[optB86b-vdW on r2SCAN geometries] TiSi2 (space group Cmcm), lanthanum diffusing by the vacancy mechanism, substituting for Si, with an Si vacancy partner, cell setting a < c < b (remark: not checked against measurements): vacancy–solute binding energy, positive for attraction = 2.49 eV
[r2SCAN+rVV10 with HSE06 band edges] CdMg3Te4 (space group P-43m), chlorine interstitial defect (Cl(i)), ordered alloy, at the chemical-potential limit that minimizes the defect formation energy, μ_Cl = -2.36 eV referenced to the element (remark: a lower state may be missing; not checked against measurements): E_f(q = -1, EF = E_VBM) = 2.85 eV, midgap formation energy = 1.48 eV